Simulation summary

BiIr2NbS8 (Pmn21) (+2% biaxial strain in the (001) plane) was studied in PBE0 (remark: doubtful: the step to a band edge, which was taken from another method's bands, may not hold here), where its calculated energy gap equals 1.18 eV.

Within MACE-MPA-0 (machine-learned potential), MoFeB (P-62m) (remark: without LO-TO splitting) is found to have a maximum zone-center phonon frequency (no LO-TO splitting) of 504 cm⁻¹.